Compound; Symmetry; Case; Method; Remark; Result
MoPt3; I4/mmm, No. 139; -; AM05; -; "mean density of states in a window of roughly ±0.2 eV centred on EF 0.763 states/eV per atom; avg. Fermi velocity vF 4.330 10⁵ m/s"
BeCu2BrCl3; Cm; -0.8% biaxial strain in the (010) plane; HSE06; -; calculated Eg 3.87 eV
Rh4Ni; I4/m, No. 87; -; HSE03; -; cell volume per atom 13.0 Å³/atom
Sc6InN7; Immm, No. 71; -; r2SCAN; -; formation energy per atom -1.86 eV/atom
RbMgAsCl6; P312, No. 149; -; PET-OMAD-S (machine-learned potential); without LO-TO splitting; ω_max(Γ) 314 1/cm
Fr2Li3Cl5; C2/m; -; PBEsol; -; "aggregate shear-wave velocity VS 1.548 km/s; Debye temperature from elastic wave velocities 172.0 K"
CuSc2InN; P4/mmm, No. 123; -; r2SCAN; doubtful; "polarization-averaged intraband plasma energy 4.424 eV; ωp ∥ c 4.195 eV; ρ × λ parallel to the c axis 14.71 10⁻¹⁶ Ω m²"
Ba2SeH2; I4/mmm, No. 139; -; PBEsol; -; "single-crystal elastic constant C13 22.38 GPa; single-crystal elastic constant C33 61.40 GPa; single-crystal elastic constant C44 14.99 GPa; Poisson's ratio (Voigt–Reuss–Hill average) 0.289; polycrystalline P-wave velocity 3.500 km/s; aggregate shear-wave velocity VS 1.908 km/s"